First-principles data

| Crystal | Method | Remark | Result |
|---|---|---|---|
| InSe–GaSe alloy (20% GaSe) doped with Cd to 10^17.6 cm⁻³ and grown at 650 °C at anion share 0.78 | VASP (PBEsol with hybrid band edges) | - | log₁₀(solubility/cm⁻³) 18.16; supersaturation expressed as a chemical potential difference -0.188 eV |
| MoTe2, doped with 10^20.7 cm⁻³ Nb, grown at 425 °C with anion share 0.3 and 10^0 bar of hydrogen, annealed at 425 °C | HSE06 defect energies in mass action | a lower limit | log₁₀(solubility/cm⁻³) 21.50 |
| Cu2O with 10^18.5 lithium dopant atoms per cubic centimetre, synthesized at 600 °C with the anion share set to 1 | HSE06 defect energies with PBEsol corrections | - | log₁₀(solubility/cm⁻³) 21.25 |